Simulation summary

hexagonal NbV4C3 (space group #194), at 5 GPa
functional: SCAN
density of states within about 0.4 eV of the Fermi level: 0.590 states/eV per atom

MoWO4 (space group Pc), on the lattice of HfWO4
functional: GGA-PBEsol
density of states within about 0.4 eV of the Fermi level: 0.695 states/eV per atom

L10 MnNi (space group P4/mmm), at 12 GPa
functional: GGA-PBEsol
remark: doubtful: the run may have ended in a false, metastable or unconverged electronic or spin state
density of states within about 0.4 eV of the Fermi level: 0.924 states/eV per atom
largest spin moment on one atom: 2.672 μB

monoclinic Zr2Ti2Hf3Si5 (space group #5), at 3 GPa
functional: r²SCAN
density of states within about 0.4 eV of the Fermi level: 0.611 states/eV per atom

trigonal Pb6O (space group #163), -2% biaxial strain in the (0001) plane
functional: revPBE
density of states within about 0.4 eV of the Fermi level: 0.435 states/eV per atom

monoclinic ordered WGe0.5Si1.5 (space group #12), +0.5% uniaxial strain along [100]
functional: GGA-PBEsol
density of states within about 0.4 eV of the Fermi level: 0.166 states/eV per atom
energy relative to the unstrained cell: 0.506 meV/atom
uniaxial stress, positive in tension: 2.329 GPa

monoclinic tungsten triselenide (WSe3) (space group #14)
functional: GGA-PBEsol
density of states within about 0.4 eV of the Fermi level: 0.446 states/eV per atom

LuBa2Cu3O6 (space group P4/mmm)
functional: LDA
density of states within about 0.4 eV of the Fermi level: 0.387 states/eV per atom

orthorhombic CoNi3Si8 (space group #47)
functional: GGA-PBEsol
density of states within about 0.4 eV of the Fermi level: 0.214 states/eV per atom

tetragonal RbZrFeAs2 (space group #119), no spin
functional: r²SCAN
density of states within about 0.4 eV of the Fermi level: 0.786 states/eV per atom

monoclinic ordered W0.5Mo0.5N (space group #8)
functional: AM05
density of states within about 0.4 eV of the Fermi level: 0.398 states/eV per atom

Cr3O (space group P-31c)
functional: WC
density of states within about 0.4 eV of the Fermi level: 1.119 states/eV per atom

orthorhombic NbWMo2S8 (space group #25), at 3 GPa
functional: GFN1-xTB (tight binding)
density of states within about 0.4 eV of the Fermi level: 0.314 states/eV per atom

ZrHfPb2 (space group Pmma)
functional: r²SCAN
density of states within about 0.4 eV of the Fermi level: 0.406 states/eV per atom

tetragonal Pb3ZrNb2O9 (space group #99)
functional: AM05
density of states within about 0.4 eV of the Fermi level: 0.285 states/eV per atom

tetragonal NbZrGe2O8 (space group #119)
functional: r²SCAN+rVV10
density of states within about 0.4 eV of the Fermi level: 0.272 states/eV per atom

monoclinic Mo12Pt2AgAl (space group #10), -3% biaxial strain in the (010) plane
functional: SCAN
density of states within about 0.4 eV of the Fermi level: 0.714 states/eV per atom
energy relative to the unstrained cell: 48.58 meV/atom
mean in-plane stress, positive in tension: -18.64 GPa

tetragonal ordered ZnTa0.5Nb1.5Ge2Sb (space group #107)
functional: WC
density of states within about 0.4 eV of the Fermi level: 0.605 states/eV per atom

rhombohedral Ti3TaCo12 (space group #166), +1.2% biaxial strain in the (0001) plane
functional: GGA-PBE
density of states within about 0.4 eV of the Fermi level: 1.206 states/eV per atom

Mn2CoNi (space group Pmmm), +2.25% biaxial strain in the (100) plane, other dimensions held
functional: GGA-PBEsol
density of states within about 0.4 eV of the Fermi level: 1.298 states/eV per atom
spin polarisation near the Fermi level: -22.24 %
largest spin moment on one atom: 2.762 μB

trigonal TiMo2SiC4 (space group #156), P3m1 order with 20% unlike pairs
functional: MS2
density of states within about 0.4 eV of the Fermi level: 0.265 states/eV per atom

trigonal PtSnNb2Se8 (space group #156)
functional: LDA
density of states within about 0.4 eV of the Fermi level: 0.392 states/eV per atom

V2PBr (space group Amm2), at 10 GPa
functional: LDA
density of states within about 0.4 eV of the Fermi level: 1.050 states/eV per atom
largest spin moment on one atom: 0.000 μB

NiAs-type chromium antimonide (space group #194), spins alternating (0001) planes
functional: GGA-PBEsol
remark: doubtful
density of states within about 0.4 eV of the Fermi level: 0.399 states/eV per atom

Cr2WMoN4 (space group P3m1)
functional: GGA-PBEsol
remark: doubtful
density of states within about 0.4 eV of the Fermi level: 0.582 states/eV per atom

orthorhombic InAu3O2 (space group #51), +1.5% uniaxial strain along [001]
functional: GGA-PBEsol
density of states within about 0.4 eV of the Fermi level: 0.206 states/eV per atom
energy relative to the unstrained cell: 0.128 meV/atom
uniaxial stress, positive in tension: 0.221 GPa

trigonal cadmium oxide (CdO) (space group #154), on the lattice of HgO
functional: r²SCAN+D3(BJ)
remark: doubtful
density of states within about 0.4 eV of the Fermi level: 0.026 states/eV per atom

α-Ta5Si3 (space group I4/mcm), -0.5% biaxial strain in the (110) plane
functional: r²SCAN
density of states within about 0.4 eV of the Fermi level: 0.338 states/eV per atom
energy relative to the unstrained cell: 1.123 meV/atom
mean in-plane stress, positive in tension: -2.266 GPa

rhombohedral Li2Ti3NbO8 (space group #166)
functional: revTPSS
density of states within about 0.4 eV of the Fermi level: 0.417 states/eV per atom

rhombohedral K3NaCrCl6 (space group #166), at 8 GPa
functional: LAK
density of states within about 0.4 eV of the Fermi level: 0.213 states/eV per atom
spin polarisation near the Fermi level: 100 %
largest spin moment on one atom: 3.739 μB

orthorhombic ordered W0.5Mo0.5Si2 (space group #67)
functional: r²SCAN
density of states within about 0.4 eV of the Fermi level: 0.091 states/eV per atom

tetragonal NaCa2Sb3O10 (space group #123)
functional: GGA-PBE
remark: doubtful
density of states within about 0.4 eV of the Fermi level: 0.044 states/eV per atom